InGaZnO4 (amorphous, low density, 4.75 g/cm³), O atom (bonded to 1 In, 1 Ga and 2 Zn; 3.23 Å from the defect) at an O vacancy (charge +2; the missing O was bonded to 1 In, 1 Ga and 2 Zn; nearest metals Zn at 2.0 Å, Ga at 2.1 Å, Zn at 2.1 Å, In at 2.9 Å and Zn at 3.1 Å)
functional: DFT-r2SCAN
remark: such values missed their lab check; a learned potential made the glass
¹⁷O NMR quadrupolar coupling parameter C_Q: 3.80 MHz
EFG asymmetry parameter η: 0.81